Calculated properties

formula; case; theory; remark; adsorption energy penalty vs. the clean surface (positive = weaker binding) [eV]
H2O2 coadsorbed with acac on Ir(111) (acac preadsorbed at 3.1 nm⁻²); 1.61 nm² cell, acac: acetylacetonate; rev-vdW-DF2; "this method missed its lab check on clean surfaces; the layer has a lower arrangement that the search missed; the search may have missed a lower arrangement of the layer; the clean surface's cell may differ in width; it binds differently on the clean surface"; 0.21
atomic oxygen on Ru(10-15) with a preadsorbed 1,3-CHD coverage of 1.2 nm⁻²; 1.69 nm² cell, chd: 1,3-cyclohexadiene; RPBE//rev-vdW-DF2; "the same calculation in rev-vdW-DF2 missed its lab check on clean surfaces; the clean surface's cell may differ in width"; -0.03